{"formula": "gas-phase reaction AlCl2(NEt2) → AlCl(NEt2) + Cl", "xc": "r²SCAN-D4//PBE0-D3(BJ)", "remark": "not checked against measurements", "bond dissociation energy at 298 K (as an enthalpy) [kJ mol⁻¹]": 484.8}
{"formula": "gas-phase reaction SnCl4(NHMe2) → SnCl4 + HNMe2", "xc": "r²SCAN-D4//PBE0-D3(BJ)", "remark": "not checked against measurements", "bond dissociation energy at 298 K (as an enthalpy) [kJ mol⁻¹]": 83.3}
{"formula": "the gas-phase reaction TaCl5(CO) → TaCl5 + CO", "xc": "CCSD(T)//PBE0-D3(BJ)", "remark": "not checked against measurements", "bond dissociation energy at 298 K (as an enthalpy) [kJ mol⁻¹]": 33.6}
{"formula": "the gas-phase reaction LaCp3(SMe2) → LaCp3 + Me2S", "xc": "PBE0-D3(BJ)", "remark": "not checked against measurements", "bond dissociation energy at 298 K (as an enthalpy) [kJ mol⁻¹]": 69.0, "entropy of reaction at 298 K and 1 bar [J/(mol K)]": 158}
{"formula": "gas-phase reaction SnCl(OH)3 → Sn(OH)3 + Cl", "xc": "CCSD(T)//PBE0-D3(BJ)", "bond dissociation energy at 298 K (as an enthalpy) [kJ mol⁻¹]": 365.3}
{"formula": "the gas-phase reaction BHCl2 → BCl2 + H", "xc": "ωB97M-V//PBE0-D3(BJ)", "remark": "not checked against measurements", "bond dissociation energy at 298 K (as an enthalpy) [kJ mol⁻¹]": 443.7, "reaction Gibbs energy, Δ_rG, at T = 298 K and p = 1 bar [kJ mol⁻¹]": 409, "reaction Gibbs energy, Δ_rG, at T = 500 K and p = 1 bar [kJ mol⁻¹]": 384, "reaction Gibbs energy, Δ_rG, at T = 700 K and p = 1 bar [kJ mol⁻¹]": 359}
{"formula": "gas-phase reaction HfCl(NH2)3 → HfCl(NH2)2 + NH2", "xc": "ωB97M-V//PBE0-D3(BJ)", "remark": "not checked against measurements", "bond dissociation energy at 298 K (as an enthalpy) [kJ mol⁻¹]": 447.3, "reaction Gibbs energy, Δ_rG, at T = 298 K and p = 1 bar [kJ mol⁻¹]": 398, "reaction Gibbs energy, Δ_rG, at T = 500 K and p = 1 bar [kJ mol⁻¹]": 365, "reaction Gibbs energy, Δ_rG, at T = 700 K and p = 1 bar [kJ mol⁻¹]": 334}
{"formula": "gas-phase reaction BiEt3 → BiEt2 + Et", "xc": "PBE0-D3(BJ)", "remark": "not checked against measurements", "bond dissociation energy at 298 K (as an enthalpy) [kJ mol⁻¹]": 193.5, "entropy of reaction at 298 K and 1 bar [J/(mol K)]": 195}
{"formula": "the gas-phase reaction GaHCl2 → GaHCl + Cl", "xc": "ωB97M-V//PBE0-D3(BJ)", "remark": "not checked against measurements", "bond dissociation energy at 298 K (as an enthalpy) [kJ mol⁻¹]": 421.8, "reaction Gibbs energy, Δ_rG, at T = 298 K and p = 1 bar [kJ mol⁻¹]": 381, "reaction Gibbs energy, Δ_rG, at T = 500 K and p = 1 bar [kJ mol⁻¹]": 354, "reaction Gibbs energy, Δ_rG, at T = 700 K and p = 1 bar [kJ mol⁻¹]": 326}
{"formula": "gas-phase reaction TeEt2 → TeEt + Et", "xc": "ωB97M-V//PBE0-D3(BJ)", "bond dissociation energy at 298 K (as an enthalpy) [kJ mol⁻¹]": 210.4, "reaction Gibbs energy, Δ_rG, at T = 298 K and p = 1 bar [kJ mol⁻¹]": 154, "reaction Gibbs energy, Δ_rG, at T = 500 K and p = 1 bar [kJ mol⁻¹]": 115, "reaction Gibbs energy, Δ_rG, at T = 700 K and p = 1 bar [kJ mol⁻¹]": 76}
{"formula": "the gas-phase reaction MoO2Cl2(py) → MoO2Cl2 + pyridine", "case": "py: pyridine", "xc": "ωB97M-V//PBE0-D3(BJ)", "remark": "this method missed its lab check", "bond dissociation energy at 298 K (as an enthalpy) [kJ mol⁻¹]": 74.5, "reaction Gibbs energy, Δ_rG, at T = 298 K and p = 1 bar [kJ mol⁻¹]": 25, "reaction Gibbs energy, Δ_rG, at T = 500 K and p = 1 bar [kJ mol⁻¹]": -11, "reaction Gibbs energy, Δ_rG, at T = 700 K and p = 1 bar [kJ mol⁻¹]": -46}
{"formula": "gas-phase reaction Zr(NMe2)3(hmds) → Zr(NMe2)3 + hmds", "case": "hmds: bis(trimethylsilyl)amido", "xc": "ωB97M(2)//PBE0-D3(BJ)", "remark": "not checked against measurements", "bond dissociation energy at 298 K (as an enthalpy) [kJ mol⁻¹]": 467.8}
{"formula": "gas-phase reaction Cu(nacnac)(thf) → Cu(nacnac) + THF", "case": "nacnac: N,N'-dimethyl-2,4-pentanediiminato, thf: tetrahydrofuran", "xc": "r²SCAN-D4//PBE0-D3(BJ)", "remark": "this method missed its lab check", "bond dissociation energy at 298 K (as an enthalpy) [kJ mol⁻¹]": 47.7}
{"formula": "gas-phase reaction Hf(NMe2)4 → Hf(NMe2)3 + NMe2", "xc": "r²SCAN-D4//PBE0-D3(BJ)", "remark": "not checked against measurements", "bond dissociation energy at 298 K (as an enthalpy) [kJ mol⁻¹]": 362.5}
{"formula": "gas-phase reaction Pt(CO)3(PH3) → Pt(CO)3 + PH3", "xc": "r²SCAN-D4//PBE0-D3(BJ)", "remark": "not checked against measurements", "bond dissociation energy at 298 K (as an enthalpy) [kJ mol⁻¹]": 68.2}
{"formula": "gas-phase reaction GaCl2(iPr-amd) → GaCl2 + iPr-amd", "case": "iPr-amd: N,N'-diisopropylacetamidinato", "xc": "PBE0-D3(BJ)", "remark": "not checked against measurements", "bond dissociation energy at 298 K (as an enthalpy) [kJ mol⁻¹]": 402.2, "entropy of reaction at 298 K and 1 bar [J/(mol K)]": 201}
{"formula": "gas-phase reaction V(NCO)4 → V(NCO)3 + NCO", "xc": "CCSD(T)//PBE0-D3(BJ)", "remark": "not checked against measurements; the program warned about an electronic state", "bond dissociation energy at 298 K (as an enthalpy) [kJ mol⁻¹]": 347.8}
{"formula": "the gas-phase reaction SnMe3(OSiH3) → SnMe3 + OSiH3", "xc": "ωB97M-V//PBE0-D3(BJ)", "remark": "not checked against measurements", "bond dissociation energy at 298 K (as an enthalpy) [kJ mol⁻¹]": 424.0, "reaction Gibbs energy, Δ_rG, at T = 298 K and p = 1 bar [kJ mol⁻¹]": 379, "reaction Gibbs energy, Δ_rG, at T = 500 K and p = 1 bar [kJ mol⁻¹]": 346, "reaction Gibbs energy, Δ_rG, at T = 700 K and p = 1 bar [kJ mol⁻¹]": 312}
{"formula": "gas-phase reaction B(NMe2)2 → B(NMe2) + NMe2", "xc": "ωB97M-V//PBE0-D3(BJ)", "remark": "not checked against measurements", "bond dissociation energy at 298 K (as an enthalpy) [kJ mol⁻¹]": 310.1, "reaction Gibbs energy, Δ_rG, at T = 298 K and p = 1 bar [kJ mol⁻¹]": 258, "reaction Gibbs energy, Δ_rG, at T = 500 K and p = 1 bar [kJ mol⁻¹]": 222, "reaction Gibbs energy, Δ_rG, at T = 700 K and p = 1 bar [kJ mol⁻¹]": 186}
{"formula": "gas-phase reaction Al(OH)3 → Al(OH)2 + OH", "xc": "PBE0-D3(BJ)", "remark": "not checked against measurements", "bond dissociation energy at 298 K (as an enthalpy) [kJ mol⁻¹]": 513.7, "entropy of reaction at 298 K and 1 bar [J/(mol K)]": 160}
{"formula": "the gas-phase reaction RhCp(C2Me2)(CO) → RhCp(C2Me2) + CO", "case": "C2Me2: 2-butyne", "xc": "CCSD(T)//PBE0-D3(BJ)", "remark": "not checked against measurements", "bond dissociation energy at 298 K (as an enthalpy) [kJ mol⁻¹]": 118.2}
{"formula": "gas-phase reaction Si(SiMe3)F3 → SiF3 + SiMe3", "xc": "CCSD(T)//PBE0-D3(BJ)", "bond dissociation energy at 298 K (as an enthalpy) [kJ mol⁻¹]": 362.2}
{"formula": "gas-phase reaction SiF4(SMe2) → SiF4 + Me2S", "xc": "ωB97M-V//PBE0-D3(BJ)", "remark": "not checked against measurements; a ligand is only loosely held", "bond dissociation energy at 298 K (as an enthalpy) [kJ mol⁻¹]": 14.9, "reaction Gibbs energy, Δ_rG, at T = 298 K and p = 1 bar [kJ mol⁻¹]": -21, "reaction Gibbs energy, Δ_rG, at T = 500 K and p = 1 bar [kJ mol⁻¹]": -50, "reaction Gibbs energy, Δ_rG, at T = 700 K and p = 1 bar [kJ mol⁻¹]": -78}
{"formula": "gas-phase reaction SiMe3(SiH3) → SiMe2(SiH3) + Me", "xc": "CCSD(T)//PBE0-D3(BJ)", "bond dissociation energy at 298 K (as an enthalpy) [kJ mol⁻¹]": 367.1}
{"formula": "the gas-phase reaction YCp2I → YCp2 + I", "xc": "CCSD(T)//PBE0-D3(BJ)", "remark": "not checked against measurements; the program warned about an electronic state", "bond dissociation energy at 298 K (as an enthalpy) [kJ mol⁻¹]": 406.5}
{"formula": "gas-phase reaction GeMe2(OMe)2 → GeMe(OMe)2 + Me", "xc": "ωB97M(2)//PBE0-D3(BJ)", "bond dissociation energy at 298 K (as an enthalpy) [kJ mol⁻¹]": 345.3}
{"formula": "the gas-phase reaction ScBr3 → ScBr2 + Br", "xc": "CCSD(T)//PBE0-D3(BJ)", "remark": "not checked against measurements; the program warned about an electronic state", "bond dissociation energy at 298 K (as an enthalpy) [kJ mol⁻¹]": 453.0}
{"formula": "the gas-phase reaction TaCl2(NH2)3 → TaCl(NH2)3 + Cl", "xc": "CCSD(T)//PBE0-D3(BJ)", "bond dissociation energy at 298 K (as an enthalpy) [kJ mol⁻¹]": 413.4}
{"formula": "gas-phase reaction SnCl3(OCH2CF3) → SnCl3 + OCH2CF3", "xc": "ωB97M-V//PBE0-D3(BJ)", "remark": "not checked against measurements", "bond dissociation energy at 298 K (as an enthalpy) [kJ mol⁻¹]": 305.7, "reaction Gibbs energy, Δ_rG, at T = 298 K and p = 1 bar [kJ mol⁻¹]": 249, "reaction Gibbs energy, Δ_rG, at T = 500 K and p = 1 bar [kJ mol⁻¹]": 207, "reaction Gibbs energy, Δ_rG, at T = 700 K and p = 1 bar [kJ mol⁻¹]": 166}
{"formula": "the gas-phase reaction SnBr → Sn + Br", "xc": "CCSD(T)//PBE0-D3(BJ)", "remark": "spin-orbit coupling is treated only roughly", "bond dissociation energy at 298 K (as an enthalpy) [kJ mol⁻¹]": 305.6}
{"formula": "gas-phase reaction Hf(MeCp)(OtBu)3 → Hf(MeCp)(OtBu)2 + OtBu", "xc": "ωB97M(2)//PBE0-D3(BJ)", "remark": "not checked against measurements", "bond dissociation energy at 298 K (as an enthalpy) [kJ mol⁻¹]": 484.8}
{"formula": "the gas-phase reaction Pt(nacnac)2 → Pt(nacnac) + nacnac", "case": "nacnac: N,N'-dimethyl-2,4-pentanediiminato", "xc": "r²SCAN-D4//PBE0-D3(BJ)", "remark": "not checked against measurements", "bond dissociation energy at 298 K (as an enthalpy) [kJ mol⁻¹]": 401.2}